Calculated properties

DFT-r2SCAN run on hexagonal LiVB4 [P6/mmm] finished: ΔEf = -0.44 eV/atom
DFT-r2SCAN run on tetragonal BaMg2Ge2 [I4/mmm] finished: ΔEf = -0.56 eV/atom
DFT-r2SCAN run on tetragonal Au4Al [P4/mcc] finished: ΔEf = -0.13 eV/atom
DFT-r2SCAN run on orthorhombic Eu2ZnSb2 [Pmmn] finished: ΔEf = -1.00 eV/atom
r2SCAN+U run on FeGeO3(OH) [Pmn21] finished: ΔEf = -1.64 eV/atom
DFT-PBEsol run on Mo2Cr4Mn5 [R-3m] finished: ΔEf = 0.13 eV/atom
DFT-r2SCAN run on rhombohedral calcium magnesium carbonate [R32] finished: ΔEf = -2.28 eV/atom; vs measured: CaMg(CO3)2 (dolomite, R-3): formation enthalpy -2326.3 kJ/mol (298 K)
HSEsol run on Be2PdS3 [P-4m2] finished: ΔEf = -1.01 eV/atom